Simulation summary

## LaNiP [I4_1md, tetragonal], lattice fixed to that of LaNiAs
MACE-MPA-0 (machine-learned potential) results
remark: without LO-TO splitting
highest optical phonon frequency at Γ: 231 cm⁻¹

## ZnIn4As4S [R3m], on the lattice of ZnIn4P4S
LDA results
computed band gap: 0.00 eV